DFT results

At the DFT (PBEsol) level, TaVCu6Zn4 (space group I4/mmm) shows a density of states within about 0.4 eV of the Fermi level of 0.473 states/eV per atom and a highest zone-centre vibration of the computed cell of 278.4 cm⁻¹. At the AM05 level, Mn4Rh4BiSb3 (space group P-43m) shows a density of states within about 0.4 eV of the Fermi level of 0.653 states/eV per atom, a spin polarisation near the Fermi level of 14.00 % and a largest spin moment on one atom of 3.491 μB.